DFT results

| Formula | Case | Functional | Remark | Result |
|---|---|---|---|---|
| N vacancy close to the GaN(1-100)/Si3N4 interface | a-Si3N4 side, 3.5 Å from interface 2, site with 3 Si nearest neighbors | HSE06 | one site in one model; one charge is only metastable; this method missed its lab check; includes rebonding | vertical level above valence band of GaN (charge 0 to +1) 1.70 eV; relaxation energy after the vertical transition (charge 0 to +1) 1.88 eV; mass-weighted displacement ΔQ between the charge states (+1/0) 10.6 amu^½ Å |
| O vacancy close to the GaN(0001)/HfO2 interface | N-face (000-1) GaN/a-HfO2 interface 2, site 4.7 Å into the HfO2, bonded to 3 Hf | HSE06 | one site in one model; one charge is only metastable; the glass itself may hold the carrier; not converged with the cell's size; a lower structure may be missing; this method missed its lab check; includes rebonding | vertical level above valence band of GaN (charge +1 to +2) 2.07 eV; relaxation energy after the vertical transition (charge +1 to +2) 1.71 eV; mass-weighted displacement ΔQ between the charge states (+2/+1) 11.0 amu^½ Å |
| gallium vacancy near the interface of SiO2 with the (1-100) surface of GaN | in GaN, 1.5 Å from interface 2, bonded to 4 N atoms | HSE06 | one site in one model; this method missed its lab check | vertical level above valence band of GaN (charge 0 to -1) 1.92 eV; relaxation energy after the vertical transition (charge 0 to -1) 0.61 eV; vertical level above valence band of GaN (charge -1 to 0) 0.73 eV; relaxation energy after the vertical transition (charge -1 to 0) 0.59 eV; mass-weighted displacement ΔQ between the charge states (0/-1) 2.1 amu^½ Å |